We ran MACE-MPA-0 (machine-learned potential) on Ba2GaTaO6 in P4/mmm and found that its bulk modulus is 141 GPa. When Na3HfF8 in Cmcm is calculated with SevenNet-l3i5+D3(BJ) (machine-learned potential), the bulk modulus is 29 GPa. We ran MACE-MPA-0 (machine-learned potential) on BaEu3O4 in Pm-3m and found that its bulk modulus is 77 GPa. We ran PET-MAD-S 1.6 (machine-learned potential) on In4GaBi5 in R3m and found that its bulk modulus is 35 GPa.